Calculated properties

When GeSe2 in P42/nmc (gap: HSE06, wavelength: 589, thickness: 500) is calculated with r²SCAN with independent particles and HSE06's gap, the polarization anisotropy of the absorption onset is 0.49 eV, the α(589 nm) is 4.38 per μm, the theoretical maximum solar cell efficiency for a film 500 nm thick is 26.2 % and the IPA optical dielectric constant is 7.85.
We ran r²SCAN with independent particles and HSE06's gap on Mg15SnB144N16 in R3m, #160 (gap: HSE06, wavelength: 589, thickness: 500) and found that its polarization anisotropy of the absorption onset is 0.42 eV, its α(589 nm) is 1.05 per μm, its theoretical maximum solar cell efficiency for a film 500 nm thick is 15.1 % and its IPA optical dielectric constant is 7.26.
We ran r²SCAN with independent particles and HSE06's gap on Lu2MoO6 in C2/c (gap: HSE06, wavelength: 589, thickness: 500) and found that its polarization anisotropy of the absorption onset is 0.06 eV, its α(589 nm) is 0.00 per μm, its theoretical maximum solar cell efficiency for a film 500 nm thick is 0.5 %, its IPA optical dielectric constant is 4.72 and its Abbe number V_d is 24.3.
When Y2CS in R-3m, #166 (gap: HSE06, wavelength: 589, thickness: 500) is calculated with r²SCAN with independent particles and HSE06's gap, the polarization anisotropy of the absorption onset is 0.22 eV, the α(589 nm) is 23.56 per μm, the theoretical maximum solar cell efficiency for a film 500 nm thick is 9.7 % and the IPA optical dielectric constant is 12.57.
When witherite (BaCO3) (gap: HSE06, wavelength: 589, thickness: 500) is calculated with r²SCAN with independent particles and HSE06's gap, the polarization anisotropy of the absorption onset is 1.31 eV, the α(589 nm) is 0.00 per μm, the theoretical maximum solar cell efficiency for a film 500 nm thick is 0.0 %, the IPA optical dielectric constant is 2.72 and the Abbe number V_d is 64.7.
We ran r²SCAN with independent particles and r²SCANh's gap on Ti16Sn8O47Se in Cm, #8 (gap: own, wavelength: 589, thickness: 500) and found that its polarization anisotropy of the absorption onset is 0.58 eV, its α(589 nm) is 0.54 per μm, its theoretical maximum solar cell efficiency for a film 500 nm thick is 14.7 % and its IPA optical dielectric constant is 5.56.
We ran r²SCAN with independent particles and HSE06's gap on KLaS2 in R-3m, #166 (gap: HSE06, wavelength: 589, thickness: 500) and found that its polarization anisotropy of the absorption onset is 0.05 eV, its α(589 nm) is 0.00 per μm, its theoretical maximum solar cell efficiency for a film 500 nm thick is 0.2 %, its IPA optical dielectric constant is 4.48 and its Abbe number V_d is 15.1.
When MgFe2Ti2Sn(PO4)6 in R3, #146 (gap: HSE06, wavelength: 589, thickness: 500) is calculated with r²SCAN+U with independent particles and HSE06's gap, the polarization anisotropy of the absorption onset is 0.05 eV, the α(589 nm) is 0.00 per μm, the theoretical maximum solar cell efficiency for a film 500 nm thick is 7.8 % and the IPA optical dielectric constant is 3.47.
We ran r²SCAN with independent particles and HSE06's gap on BaSiP2 in C2/c, #15 (gap: HSE06, wavelength: 589, thickness: 500) and found that its polarization anisotropy of the absorption onset is 0.19 eV, its α(589 nm) is 0.67 per μm, its theoretical maximum solar cell efficiency for a film 500 nm thick is 15.2 % and its IPA optical dielectric constant is 8.10.
When ZnGa2SiAs4 in I-42m (gap: HSE06, wavelength: 589, thickness: 500) is calculated with r²SCAN with independent particles and HSE06's gap, the polarization anisotropy of the absorption onset is 0.06 eV, the α(589 nm) is 2.99 per μm, the theoretical maximum solar cell efficiency for a film 500 nm thick is 25.4 % and the IPA optical dielectric constant is 10.44.
When Li3TlNb8O22 in P1, #1 (gap: own, wavelength: 589, thickness: 500) is calculated with r²SCAN with independent particles and r²SCANh's gap, the polarization anisotropy of the absorption onset is 0.23 eV, the α(589 nm) is 0.00 per μm, the theoretical maximum solar cell efficiency for a film 500 nm thick is 2.0 %, the IPA optical dielectric constant is 5.27 and the Abbe number V_d is 17.6.
When kanonaite (MnAlSiO5) (gap: HSE06, wavelength: 589, thickness: 500) is calculated with r²SCAN+U with independent particles and HSE06's gap, the polarization anisotropy of the absorption onset is 0.06 eV, the α(589 nm) is 0.00 per μm, the theoretical maximum solar cell efficiency for a film 500 nm thick is 0.0 %, the IPA optical dielectric constant is 3.03 and the Abbe number V_d is 30.7.
We ran r²SCAN with independent particles and HSE06's gap on LiTlTi4(PO4)6 in R-3, #148 (gap: HSE06, wavelength: 589, thickness: 500) and found that its polarization anisotropy of the absorption onset is 0.04 eV, its α(589 nm) is 0.00 per μm, its theoretical maximum solar cell efficiency for a film 500 nm thick is 0.1 %, its IPA optical dielectric constant is 3.55 and its Abbe number V_d is 19.2.
When Sr3Nb2O8 in R-3m (gap: G0W0, wavelength: 589, thickness: 500) is calculated with r²SCAN with independent particles and G0W0's gap, the polarization anisotropy of the absorption onset is 0.20 eV, the α(589 nm) is 0.00 per μm, the theoretical maximum solar cell efficiency for a film 500 nm thick is 0.0 %, the IPA optical dielectric constant is 3.45 and the Abbe number V_d is 46.7.
When La3Al5O12 in Ia-3d, #230 (gap: HSE06, wavelength: 589, thickness: 500) is calculated with r²SCAN with independent particles and HSE06's gap, the polarization anisotropy of the absorption onset is 0.00 eV, the α(589 nm) is 0.00 per μm, the theoretical maximum solar cell efficiency for a film 500 nm thick is 0.0 %, the IPA optical dielectric constant is 3.38 and the Abbe number V_d is 57.4.
When PdSeO3 in C2/m, #12 (gap: HSE06, wavelength: 589, thickness: 500) is calculated with r²SCAN+rVV10 with independent particles and HSE06's gap, the polarization anisotropy of the absorption onset is 0.50 eV, the α(589 nm) is 0.00 per μm, the theoretical maximum solar cell efficiency for a film 500 nm thick is 5.7 % and the IPA optical dielectric constant is 4.68.
We ran r²SCAN with independent particles and HSE06's gap on MgCd2S3 in Cmc2_1, #36 (gap: HSE06, wavelength: 450, thickness: 500) and found that its polarization anisotropy of the absorption onset is 0.02 eV, its α(450 nm) is 0.00 per μm, its theoretical maximum solar cell efficiency for a film 500 nm thick is 5.0 %, its IPA optical dielectric constant is 4.69 and its Abbe number V_d is 13.8.
When Sr4ZrN4 in P-1, #2 (gap: G0W0, wavelength: 589, thickness: 500) is calculated with r²SCAN with independent particles and G0W0's gap, the polarization anisotropy of the absorption onset is 0.27 eV, the α(589 nm) is 0.09 per μm, the theoretical maximum solar cell efficiency for a film 500 nm thick is 10.6 % and the IPA optical dielectric constant is 5.49.
We ran r²SCAN with independent particles and HSE06's gap on ZnAs in Pbca, #61 (gap: HSE06, wavelength: 589, thickness: 500) and found that its polarization anisotropy of the absorption onset is 0.24 eV, its α(589 nm) is 14.04 per μm, its theoretical maximum solar cell efficiency for a film 500 nm thick is 18.2 % and its IPA optical dielectric constant is 14.91.
When LiSrSb in Pnma, #62 (gap: HSE06, wavelength: 589, thickness: 500) is calculated with r²SCAN with independent particles and HSE06's gap, the polarization anisotropy of the absorption onset is 0.42 eV, the α(589 nm) is 4.35 per μm, the theoretical maximum solar cell efficiency for a film 500 nm thick is 18.9 % and the IPA optical dielectric constant is 8.56.
When ScVO3 in Ibca (gap: HSE06, wavelength: 589, thickness: 500) is calculated with r²SCAN+U with independent particles and HSE06's gap, the polarization anisotropy of the absorption onset is 0.17 eV, the α(589 nm) is 0.00 per μm, the theoretical maximum solar cell efficiency for a film 500 nm thick is 7.2 % and the IPA optical dielectric constant is 4.35.
We ran r²SCAN with independent particles and HSE06's gap on InNbO3 in R-3, #148 (gap: HSE06, wavelength: 589, thickness: 500) and found that its polarization anisotropy of the absorption onset is 0.08 eV, its α(589 nm) is 0.47 per μm, its theoretical maximum solar cell efficiency for a film 500 nm thick is 12.7 % and its IPA optical dielectric constant is 5.64.
When Ba5Nb4O15 in P-3m1 (gap: HSE06, wavelength: 589, thickness: 500) is calculated with r²SCAN with independent particles and HSE06's gap, the polarization anisotropy of the absorption onset is 0.07 eV, the α(589 nm) is 0.00 per μm, the theoretical maximum solar cell efficiency for a film 500 nm thick is 0.0 %, the IPA optical dielectric constant is 4.54 and the Abbe number V_d is 27.6.
We ran r²SCAN with independent particles and HSE06's gap on Ag2In2SeS3 in C2, #5 (gap: HSE06, wavelength: 589, thickness: 500) and found that its polarization anisotropy of the absorption onset is 0.22 eV, its α(589 nm) is 6.34 per μm, its theoretical maximum solar cell efficiency for a film 500 nm thick is 30.2 % and its IPA optical dielectric constant is 6.41.